Computed values

At the r2SCAN meta-GGA level, the Ag-Au compound Ag3Au4 (I4/mmm, #139) shows a real part of the relative permittivity at 633 nm of -14 and an imaginary permittivity ε″ at 633 nm of 3.5.